{"formula": "substitutional F at the O site in low-density amorphous InGaZnO4 (ρ = 5.53 g/cm³)", "case": "parent site O, CN = 3: Ga (1.86 Å), Zn (1.96 Å), In (2.11 Å)", "xc": "HISS", "remark": "a learned potential made the glass; not checked against measurements; one site in one model", "O vacancy filling energy relative to ½F2 (q = 0 empty, q = +1 filled, EF at the CBM, negative if exothermic) [eV]": -4.78, "O vacancy filling energy relative to ½F2 (q = +2 empty, q = +1 filled, EF at the CBM, negative if exothermic) [eV]": -5.41}